- WMo₄ [Fmmm, no. 69], (010) facet, 4.4 Å thick film: DFT-LDA density of states within about 0.2 eV of the Fermi level 0.987 states/eV per atom
- β-MoNi₄, (110) facet, 4.1 Å thick film: vdW-DF2 density of states within about 0.2 eV of the Fermi level 1.520 states/eV per atom
- YTlGe [Cmcm, no. 63], (010) facet, 15.5 Å thick film: DFT (PBE) (remark: doubtful) density of states within about 0.2 eV of the Fermi level 0.520 states/eV per atom
- tetragonal BaNi₂As₂ [I4/mmm, no. 139], (101) facet, 11.5 Å thick film: DFT (PBE) density of states within about 0.2 eV of the Fermi level 0.692 states/eV per atom
- titanium disilicide, (001) film, ≈11-Å-thick layer: RPBE density of states within about 0.2 eV of the Fermi level 0.583 states/eV per atom
- Co [Fm-3m], (111) surface, 10.0 Å film: WC density of states within about 0.2 eV of the Fermi level 1.128 states/eV per atom, spin polarisation near the Fermi level -72.38 %, largest spin moment on one atom 1.758 μB
- Pt₂SSe₃ [Pm, no. 6]: DFT (PBE) density of states within about 0.2 eV of the Fermi level 0.191 states/eV per atom
- MnFe₂CoNi₂ [P2/m, no. 10], (001) facet, 6.1 Å thick film: WC density of states within about 0.2 eV of the Fermi level 0.704 states/eV per atom, spin polarisation near the Fermi level -33.23 %, largest spin moment on one atom 3.267 μB
- B2 AlFe, (110) facet, 4.0 Å thick film: DFT (PBE) density of states within about 0.2 eV of the Fermi level 1.014 states/eV per atom, spin polarisation near the Fermi level -47.24 %, largest spin moment on one atom 2.133 μB
- fcc iridium: DFT-LDA density of states within about 0.2 eV of the Fermi level 0.968 states/eV per atom, mean Fermi velocity 7.571 10⁵ m/s
- CuAl2-type Ta2Ni [I4/mcm], (101) surface, 9.6 Å film: DFT (PBE) density of states within about 0.2 eV of the Fermi level 1.101 states/eV per atom
- LuOs2Si2 [I4/mmm], (100) surface, 6.2 Å film: r2SCAN+rVV10 density of states within about 0.2 eV of the Fermi level 0.683 states/eV per atom